Simulation summary

Q: What does OFR2 give for Hf_Ba (next to 2 Ag and 10 Ga) in AgBa2Ga3 (No. 69) (on 1 of 8 sublattice sites)?
A: The average DOS within approximately ±0.4 eV of the Fermi level is 0.500 states/eV per atom.

Q: What does HSE06 give for Mg_In (4-fold site) in AsGa2In2N3 (No. 160) (on 1 of 8 sublattice sites)?
A: The average DOS within approximately ±0.4 eV of the Fermi level is 0.051 states/eV per atom.